Computed values

Formula, System, Method, Mo–O bond length [Å], d_min(Mo–Mo) [Å], Length of the longest molybdenum–molybdenum bond [Å], Bond length between surface Mo and adsorbate F [Å]
Mo(110)-(2×1) with 0.5 ML of O in threefold hollow sites, "surface Mo atom (bonded to O and 10 Mo, and to F of the adsorbate; 1.1 Å below the adsorbate-free surface's top heavy atom) beside intact adsorbed BF3, coverage = 0.89/nm2", r²SCAN+rVV10, 2.21, 2.55, 3.25, 2.22